First-principles data

Si–Si bond-breaking reaction of NH₄⁺/F⁻ with SiH₂(SiH₃)-SiH₃, a cluster model for silicon, in water, associative reaction path, 1 M etchant as a preformed complex, 3 added explicit waters | LC-ωPBE-D3(BJ)/SMD//B3LYP-D4 (remark: this method missed its lab check) | overall free-energy barrier ΔG‡ (25 °C, largest climb from the reactants or any earlier minimum): 125.2 kJ mol⁻¹ | base-10 logarithm of the per-bond Eyring rate in s⁻¹ at 25 °C and a pre-associated etchant concentration of 1 mol L⁻¹: -9.1
the aqueous cleavage of the Si-O bond of Si(OH)2F-OSi(OH)3 (a cluster model of SiO2) by water (helped by acetic acid), 3 further explicit waters, etchant at 1 mol/L, associative path | LC-ωPBE-D3(BJ)/SMD//B3LYP-D4 (remark: this method missed its lab check) | overall free-energy barrier ΔG‡ (25 °C, largest climb from the reactants or any earlier minimum): 52.3 kJ mol⁻¹ | log10 of the per-bond transition state theory rate in s⁻¹ at 25 °C in 1 M etchant: 3.6
the aqueous cleavage of the Si-H bond of SiHF2-H by water, 3 further explicit waters, in pure water, an alternative to the lowest path found, associative path | LC-ωPBE-D3(BJ)/SMD//B3LYP-D4 (remark: this method missed its lab check; rough, as a constrained structure stands in for a saddle) | overall free-energy barrier ΔG‡ (25 °C, largest climb from the reactants or any earlier minimum): 66.7 kJ mol⁻¹
reaction in which the HF₂⁻ anion in water splits the Si–N bond of SiH-NH at one vertex of a Si₄(NH)₆ cage mimicking silicon nitride (all other vertices bearing H), 3 additional explicit water molecules, 1 M etchant, associative mechanism | r2SCAN-D4/SMD//B3LYP-D4 (remark: this method missed its lab check; ωB97M-V's Si-N barriers are far below those from measured etch rates) | overall free-energy barrier ΔG‡ (25 °C, largest climb from the reactants or any earlier minimum): 29.0 kJ mol⁻¹ | log10 of the per-bond transition state theory rate in s⁻¹ at 25 °C in 1 M etchant: 7.7
reaction in which aqueous peracetic acid oxidizes the silicon–hydrogen bond of the SiH₂(GeH₃)-H cluster model for SiGe, with 3 extra water molecules treated explicitly, 1 mol L⁻¹ etchant, oxidation via a multistep mechanism | PBE0-D3(BJ)/SMD//B3LYP-D4 (remark: this method missed its lab check) | overall free-energy barrier ΔG‡ (25 °C, largest climb from the reactants or any earlier minimum): 115.8 kJ mol⁻¹ | log10 of the per-bond transition state theory rate in s⁻¹ at 25 °C in 1 M etchant: -7.5
the aqueous cleavage of the Si-Si bond of Si(SiH3)2(OH)-SiH3 (a cluster model of silicon) by NH3, 3 further explicit waters, etchant at 1 mol/L, direct path with no adduct | DLPNO-CCSD(T)/CBS//B3LYP-D4 plus ωB97M-V/SMD solvation (remark: this method missed its lab check) | overall free-energy barrier ΔG‡ (25 °C, largest climb from the reactants or any earlier minimum): 133.5 kJ mol⁻¹ | log10 of the per-bond transition state theory rate in s⁻¹ at 25 °C in 1 M etchant: -10.6
HF₂⁻-mediated Si–O cleavage of Si(OH)₃-OGe(OH)₃, a cluster model of oxidized SiGe, in aqueous solution, 3 additional explicit water molecules, 1 M etchant, associative mechanism | LC-ωPBE-D3(BJ)/SMD//B3LYP-D4 (remark: this method missed its lab check) | overall free-energy barrier ΔG‡ (25 °C, largest climb from the reactants or any earlier minimum): 50.7 kJ mol⁻¹ | log10 of the per-bond transition state theory rate in s⁻¹ at 25 °C in 1 M etchant: 3.9
aqueous-phase reaction of OH⁻ with SiH₂F-SiH₃ (Si cluster model) that breaks the Si-Si bond, 3 additional explicit water molecules, 1 M etchant, associative mechanism | ωB97M-V/SMD//B3LYP-D4 (remark: this method missed its lab check; rough, as its top isn't a saddle) | overall free-energy barrier ΔG‡ (25 °C, largest climb from the reactants or any earlier minimum): 36.1 kJ mol⁻¹ | log10 of the per-bond transition state theory rate in s⁻¹ at 25 °C in 1 M etchant: 6.5